Computed values

a regular Si-Si bond near the interface of SiO2 on Si(001), 0.2 Å into the amorphous SiO2 from interface 2, total charge 0, reaction: Si-Si + HCl → Si-Cl + H-Si by DFT (r2SCAN) (remark: one path at one site in one model; an end point may not be fully relaxed; more than one step, with one saddle converged; not checked against measurements) → forward barrier 2.64 eV